First-principles data

At the r²SCAN+rVV10 level, a reconstruction of the F-bearing fluorinated (1̄11) facet of m-HfO₂, after HF adsorption (4.6 molecules nm⁻²) (1.31 nm² cell) (remark: a rebuilt layer, which a real surface needn't reach; from a provisional projection) shows an ICOHP before modification, averaged over the intact back bonds between Hf and lifted surface O bound to 2 added H of -6.22 eV and an ICOHP on the modified surface averaged over the intact backbonds to Hf neighbors of a raised surface O bearing 2 added H of -3.61 eV.